Calculated properties

r²SCAN run on RuTi [No. 221], Pd replacing Ru (PdRu) finished: q_Bader(Pd) = -1.34 e, μ(Pd) = 0 Bohr magnetons, trace of the relaxation volume tensor = 1.5 Å3, nearest Pd–Ti separation = 2.70 Å, nearest Pd–Ru separation = 3.06 Å
r²SCAN run on MoP [No. 187], vacancy-mediated migration of Pd, substitutional on the P site, paired with V_P finished: q_Bader(Pd) at the transition state = -0.66 e, Pd magnetic moment at the saddle point = 0 Bohr magnetons, transition-state relaxation volume = 2.7 Å3, shortest Pd-Mo interatomic distance at the saddle point = 2.55 Å, shortest Pd-P interatomic distance at the saddle point = 3.13 Å